Within DFT (PBE), a barium-for-strontium substitution in Sr2HfO4 (#55) (on 1 of 8 sublattice sites) is found to have a lattice constant a of 6.130 Å, a lattice constant b of 10.43 Å, a lattice constant c of 3.382 Å, a mean distance from the doped site to its 7 nearest neighbours of 2.703 Å and a change in volume per atom of 1.906 %. The (001) surface plane of galena (lead sulfide) (film thickness 6.0 Å) was studied in HSEsol, where its ionization energy equals 5.0 eV. Experimentally, PbS (Fm-3m) has an ionisation energy of 5 eV (photoemission threshold). Within DFT (PBE), a lead-for-indium substitution (3-fold site) in In3Na5O4 (#25) (Pb doping level: 11.1%) is found to have a density of states within about 0.4 eV of the Fermi level of 0.105 states/eV per atom. Within rVV10, FeB-type hafnium monosilicide(100) (film thickness 13.7 Å) is found to have a work function of 3.2 eV. Within SevenNet-l3i5 (machine-learned potential), a neutral potassium monovacancy in KAlF4 (potassium tetrafluoroaluminate) (#127) (24-atom supercell, elemental reference states) is found to have a defect formation energy of 5.3 eV. HfVO4(001) (#4) (film thickness 14.9 Å) was studied in DFT (PBEsol), where its calculated band gap equals 0.0 eV. Within DFT-LDA, Se substituting for Te (next to 3 Mo) in WMoTe4 (P-6m2) (1 in 16) (remark: doubtful: it includes the strain energy of another functional's geometry) is found to have a substitution energy of -0.6 eV. Within LDA (VWN), the (110) surface plane of GaAs (gallium arsenide) (film thickness 6.0 Å) is found to have a calculated band gap of 0.2 eV. When bulk GaAs (zincblende, F-43m) is measured, the band gap is 1.4 eV.